the gas-phase reaction MgFCl → MgCl + F was studied in a collision-limit estimate on CCSD(T)//PBE0-D3(BJ) (remark: not checked against measurements), where its log10 of an upper bound on the high-pressure rate constant in s⁻¹ at 200 °C equals -47.3, its log10 of an upper bound on the high-pressure rate constant in s⁻¹ at 300 °C equals -36.2 and its log10 of an upper bound on the high-pressure rate constant in s⁻¹ at 400 °C equals -28.3.
the aqueous cleavage of the Ga-As bond of Ga(OH)2(H2O)-AsH2 (a cluster model of GaAs) by water (1 further explicit water, in pure water, hydrolysis) was studied in B3LYP-D4/C-PCM (remark: this method missed its lab check; the metal has fewer neighbors than in many solids, so may react far more easily than its film; the metal may hold too few waters; ωB97M-V's barriers on metals are below measured ones), where its ΔG(lower → upper point) at T = 25 °C using the barrier-determining pair from ωB97M-V equals 69.0 kJ/mol.
a free-standing (010) film of 6 cation layers cut from polar orthorhombic (Pca21) HfO2 (polar axis c, 2×1 cell, bare) was studied in r²SCAN+rVV10 (remark: not checked against measurements), where its average Bader charge per cation in cation layer 1 from the higher-E_vac surface equals 2.57 e, its average Bader charge per cation in cation layer 2 from the higher-E_vac surface equals 2.65 e, its average Bader charge per cation in cation layer 3 from the higher-E_vac surface equals 2.66 e, its average Bader charge per cation in cation layer 4 from the higher-E_vac surface equals 2.66 e, its average Bader charge per cation in cation layer 5 from the higher-E_vac surface equals 2.65 e and its average Bader charge per cation in cation layer 6 from the higher-E_vac surface equals 2.57 e.
Within DFT-r2SCAN, Ti on Si's site next to interstitial H in β-Si3N4 (space group P63/m) (charge +1, atom: Si with 4 N at 1.71 to 1.79 Å, 2.2 Å from the defect) is found to have a net Bader charge on Si in the ground state of 3.08 e and a shift in the QTAIM atomic charge of Si from its value in the defect-free crystal of 0.00 e.
Within ωB97M-V//ωB97X-D3(BJ), bond cleavage in gaseous IrOBr4⁻ yielding IrOBr3⁻ and a neutral Br atom (remark: not checked against measurements) is found to have a ΔE of dissociation at 0 K of 1.67 eV.
An O atom (bonded to 1 In, 1 Ga and 1 Zn; 2.98 Å from the defect) at an O vacancy holding one H (charge +1; as H on metal; the missing O was bonded to 1 In, 1 Ga and 2 Zn; nearest metals Zn at 2.0 Å, Zn at 2.0 Å, Ga at 2.2 Å, In at 2.9 Å and Zn at 3.1 Å) in a-InGaZnO (In:Ga:Zn = 2:1:2) was studied in HSE06 on r²SCAN geometries (remark: such values missed their lab check; a learned potential made the glass; includes a lasting rearrangement of the glass), where its C_Q (e²qQ/h) of ¹⁷O equals 5.24 MHz.
Within rev-vdW-DF2//r²SCAN+rVV10, the reaction O(surface) + 2 HBr(g) → 2 Br(surface) + H2O(g) on initially bare anatase TiO2(101), after replacing 1.7 O per nm² by 2 Br each (1.16 nm² cell) (remark: not checked against measurements) is found to have a mean reaction energy between zero coverage and this coverage of -0.92 eV and an incremental reaction energy, averaged from 0.9 per nm² up to this coverage of -0.94 eV.
Within RPBE, substitutional Cl on Al sites at the θ-CuAl2 (101)[010] symmetric tilt boundary (solute coverage of 1.08 nm⁻²) (remark: not checked against measurements; a lower structure of the clean boundary exists) is found to have an E_seg at the most stable site vs. the same site type in bulk CuAl2 (negative if bound) of -1.04 eV.
An F atom (in F4Mo; bonded to Mo; one of 3 alike) of reacted MoF6 (split into F4Mo (on Al and O) and 2 × F (on Al)) on clean (0001)-oriented α-Al2O3 surface (0.73 nm⁻² coverage) was studied in PBEsol ΔSCF on r²SCAN+rVV10 geometries (remark: its lab check passed, but had no case like this; other products may be lower; less sure, as electrons probably drifted into a level that the hole pulls down), where its F 1s BE (vs. E_vac of the adsorbate-free surface, one-point calibration to experiment) equals 690.06 eV.
O vacancy in the vicinity of the a-InGaZn4O7/a-HfO2 interface (mixed Hf/In/Zn coordination (1/1/2), 0.9 Å inside a-InGaZn4O7 from interface 2) was studied in DFT-r2SCAN (remark: one site in one model; the glass itself may hold the carrier; the same calculation in HSE06 missed its lab check), where its (+1/0) charge transition level above the VBM of amorphous InGaZn4O7 equals 0.88 eV.
Hydrogen in an interstitial position neighboring substitutional zirconium on the silicon site in alpha-quartz silica (space group P3_221) (in the q = +1 charge state) was studied in DFT-r2SCAN (remark: such values missed their lab check; the frozen core may make Si's shifts 10 to 20% too large), where its defect-induced change in the 2p binding energy of one silicon atom 2.6 Å from the center of the defect (initial-state model, relative to the perfect crystal) equals 1.42 eV, its defect-induced change in the 2p binding energy of one silicon atom 3.6 Å from the center of the defect (initial-state model, relative to the perfect crystal) equals 0.59 eV, its initial-state ΔE_B(Si 2p), defective minus perfect crystal, for a single atom 3.9 Å from the defect centre (lower signed value of 2 site types there) equals 0.84 eV, its initial-state Si 2p core-level shift (CLS, binding-energy scale) from pristine bulk for one atom in the shell 3.9 Å from the defect center, higher in value of the shell's 2 site classes equals 0.91 eV, its defect-induced change in the 2p binding energy of one silicon atom 4.1 Å from the center of the defect (initial-state model, relative to the perfect crystal) equals 0.58 eV and its defect-induced change in the 2p binding energy of one silicon atom 4.3 Å from the center of the defect (initial-state model, relative to the perfect crystal) equals 0.92 eV.
Within r²SCAN + harmonic transition-state theory, a Si dangling bond (backed by two Si and one O) near the interface of SiO2 on Si(001) (1.2 Å into the Si from interface 1, total charge 0, reaction: Si-H + HF → Si-F + H2) (remark: one path at one site in one model; the reactants have a lower arrangement; only H's modes are counted; no tunnelling; not checked against measurements) is found to have a hydrogen-to-deuterium isotope effect on the forward reaction rate at 125 °C of 3.0 and a hydrogen-to-deuterium isotope effect on the forward reaction rate at 400 °C of 2.1.
Within transition-state theory on r²SCAN+rVV10 (no better than guessing on published processes), the initial uptake of (ethylcyclopentadienyl)(pyrrolyl)ruthenium with no inhibitor on amorphous MoO3 (a proxy for native Mo oxide) versus amorphous SiO2 at OH coverages of 4.1 and 4.1 nm⁻² respectively (precursor pressure of 10 Pa) (remark: this method missed its lab check on sticking probabilities; first steps on ideal surfaces, not a film's selectivity; one patch of a glass that a learned potential made; the slab has a lower form; this approach missed its lab check on selectivity; uptake on SiO2 is rough; uptake on oxidised Mo is rough) is found to have a log₁₀ of the uptake-rate ratio of oxidized Mo to SiO2 at 250 °C of 5.8 and a log₁₀ of the uptake-rate ratio of oxidized Mo to SiO2 at 350 °C of 4.7.
gaseous Ge(OMe)4 (name: tetramethoxygermane) was studied in B2GP-PLYP-D3(BJ)//ωB97X-D3(BJ) (remark: not checked against measurements), where its vertical ionization energy equals 10.36 eV, its adiabatic ionisation potential (AIP) equals 9.58 eV, its AEA equals -0.11 eV and its anion VDE equals 1.91 eV.
Within RPBE//rev-vdW-DF2, the reaction Ta(NH)* → Ta* + NH* on N-terminated ε-TaN(10-11) (remark: the saddle has no imaginary mode on a rigid slab; the barrier may be far too high, as the path may not begin at the reactant's lowest pose) is found to have an activation barrier relative to the adsorbed reactant of 1.17 eV.
Within r²SCAN+rVV10, ZrO2 + 3.12 at.% Mg (cation basis), orthorhombic Pbca, antipolar, with 1.56% of O sites empty to balance the dopant charge (epitaxially strained to the (001) plane of the polar phase at -2% biaxial strain, in its own lowest-energy orientation, single Zr31MgO63 SQS) is found to have a mean Bader net atomic charge on magnesium of 1.77 e, a mean Bader net atomic charge on zirconium of 2.69 e and a mean Bader net atomic charge on oxygen of -1.35 e.
Within ωB97X-D3(BJ), gaseous InHCl2⁺ (doublet, cation of: dichlorohydridoindium) is found to have a zero point energy (ZPE) of 0.227 eV.
An O atom (bonded to 1 In and 2 Ga; 3.64 Å from the defect) (the higher in coupling of 2 such) at interstitial H (charge -1; as a hydroxyl; nearest metals Ga at 2.5 Å, Ga at 2.6 Å, Zn at 2.6 Å, In at 2.8 Å and Ga at 2.8 Å) in a-InGaZnO (In:Ga:Zn = 1:2:1) was studied in HSE06 on r²SCAN geometries (remark: such values missed their lab check; a learned potential made the glass; it may ionize in a larger cell; metals trap two of the electrons, and in HSE06 such forms are almost never as stable as charge +1), where its C_Q (e²qQ/h) of ¹⁷O equals 5.53 MHz.
Within DFT-HSE06, Zn3Au6Sr2 (space group R-3c) (cell and coordinates from the r²SCAN meta-GGA) is found to have a Fermi velocity averaged over the Fermi surface of 7.87 ×10⁵ m/s.
Within RPBE, substitutional niobium on the aluminum site in L12 scandium trialuminide (remark: not checked against measurements) is found to have a lowest eigenvalue of the elastic dipole tensor (positive for lattice expansion) of 2.3 eV, a P_2, elastic dipole tensor eigenvalue with P_1 ≤ P_2 ≤ P_3 (positive for expansion) of 2.3 eV and a largest eigenvalue of the defect force-dipole tensor (positive when the defect expands the lattice) of 7.1 eV.
Within harmonic transition-state theory on RPBE//rev-vdW-DF2, *CH4 → *CH3 + *H on RuAl(100) (Al-terminated) is found to have a log10 of the forward rate coefficient in s⁻¹ at 200 °C of -6.6, a log10 of the forward rate coefficient in s⁻¹ at 300 °C of -3.7, a log10 of the forward rate coefficient in s⁻¹ at 400 °C of -1.6, a lg(k_rev/s⁻¹) at 300 °C, site-normalised, unit coverages of -1.3 and a common logarithm of the reaction probability per molecule striking the surface from the gas at 300 °C of -16.5.
Within LDA on r²SCAN+rVV10 geometries, a t-Hf0.5Zr0.5O2 (101) slab in vacuum (P42/nmc, 3 cation layers) (indexed on a 3.6 × 3.6 × 5.2 Å cell, Hf and Zr in alternate planes, in-plane lattice relaxed, with areas as cut, bare) (remark: not checked against measurements; the film left that phase as it relaxed, and what it became depends on the search) is found to have a surface excess energy per unit area relative to the parent crystal, averaged over both sides of 1.071 J m-2, a total energy relative to the bulk m-phase (P21/c) of 586.7 meV per cation and an absolute vacuum-level difference between the two surfaces of 0.02 eV.
wurtzite GaN with Mg on 8.33% of the cation sites and Ge on 8.33% of the cation sites (stress-free, one quasi-random Ga40Mg4Ge4N48 cell) was studied in DFT-PBEsol (remark: not checked against measurements), where its kt² equals 1.7 %.
Within r²SCAN + SOC + Boltzmann transport with a constant relaxation time, IrAl3 (space group P6_3/mmc) (cell and coordinates from the r²SCAN meta-GGA) (remark: the same calculation in r2SCAN missed its lab check on Hall coefficients for a constant mean free path; a component's sign depends on the scattering that is assumed) is found to have a weak-field ordinary Hall coefficient at 295 K with the magnetic field along the a axis of 10.2 ×10⁻¹⁰ m³/C, a 295 K low-field ordinary Hall coefficient (B along c, electrons negative, holes positive) of 20.5 ×10⁻¹⁰ m³/C and an orientationally averaged weak-field ordinary Hall coefficient at 295 K of 13.6 ×10⁻¹⁰ m³/C.
Within optB88-vdW//rev-vdW-DF2, the reaction MoH2(cyclo[CCHCHCHCH])(Cp)* → MoH2(Cp)* + cyclo[CCHCHCHCH]* on Mo(321) (remark: the same calculation in rev-vdW-DF2 missed its lab check) is found to have an activation barrier relative to the adsorbed reactant of 0.44 eV.
an isolated pair of neutral Cs and La atoms (lowest electronic state found, relative to the separate atoms) was studied in scalar-relativistic ωB97M-V (remark: not checked against measurements), where its interatomic potential energy U(r) at r = 0.35 Å equals 10882.1 eV, its interatomic potential energy U(r) at r = 0.4 Å equals 7499.6 eV, its interatomic potential energy U(r) at r = 0.45 Å equals 5353.6 eV, its interatomic potential energy U(r) at r = 0.5 Å equals 3824.5 eV, its interatomic potential energy U(r) at r = 0.6 Å equals 2093.8 eV and its interatomic potential energy U(r) at r = 0.7 Å equals 1277.0 eV.
Within DFT-HSE06, Al substituting for Zr in an orthorhombic Hf0.5Zr0.5O2 capacitor with W(001) electrodes (in orthorhombic Hf0.5Zr0.5O2, 8.0 Å from the outermost electrode plane at interface 2, site coordinated by 7 O, areal density 7.5×10¹³ cm⁻²) (remark: one site in one model; a hybrid's energy for a metal is a doubtful reference; not checked against measurements) is found to have an E_f(E_F = electrode Fermi level) vs. fcc Al and hcp Zr of 1.88 eV.
Mo3B2 (space group P4/mbm) ((111) single crystal, in-plane transport perpendicular to [10-1], fully diffuse surface scattering (p = 0)) was studied in r²SCAN + a Boltzmann size-effect model (remark: not checked against measurements; its bulk resistivity comes from a calculation that missed its lab check), where its electrical resistivity as a 5 nm thin film at 295 K equals 27.6 μΩ-cm, its electrical resistivity as a 10 nm thin film at 295 K equals 23.7 μΩ-cm and its electrical resistivity as a 20 nm thin film at 295 K equals 21.8 μΩ-cm.
Within DFT-r2SCAN, interstitial H in amorphous In-Ga-Zn oxide (In:Ga:Zn = 5:1:3) (charge +1, as a hydroxyl whose O is bonded to In at 2.18 Å, In at 2.19 Å, In at 2.27 Å, with the next O 1.91 Å from H) (remark: a learned potential made the glass; this method's wavenumbers just missed their lab check) is found to have a harmonic O-H stretching frequency of 3394 cm⁻¹, an oxygen–hydrogen bond length of 0.984 Å and a net Bader charge of H of 0.60 e.
Within RPBE, a Ga dangling bond back-bonded to three N atoms near the interface of Si3N4 on the polar faces of GaN (0.6 Å into the GaN from interface 1, the Ga face, (0001), of GaN against Si3N4, total charge 0, reaction: among the atoms of Ga-H + HF, a step that breaks Ga-H, Ga-F, Si-F and N-H and forms Ga-F and H-H) (remark: one path at one site in one model; not checked against measurements) is found to have a ΔE = E_final − E_initial of 0.35 eV.
Within DFT-r2SCAN, Sb substituted for Si at the Σ3 (111)[1-10] STGB in cubic fluorite-type NiSi2 (solute on the most highly compressed Si site, 0.88 nm² of boundary per solute atom) (remark: not checked against measurements) is found to have a bulk-to-segregation-site energy difference for the solute, substitutional in bulk NiSi2 as reference (negative = exothermic segregation) of -0.44 eV.
Within detailed balance with unit sticking on rev-vdW-DF2, CH3CH2CH2CH3 adsorbed on Si-terminated CoSi2(111) (remark: this method missed its lab check on binding energies) is found to have a log10(k_d/s⁻¹) for desorption at 200 °C of 12.2, a log10(k_d/s⁻¹) for desorption at 300 °C of 12.7 and a log10(k_d/s⁻¹) for desorption at 400 °C of 13.0.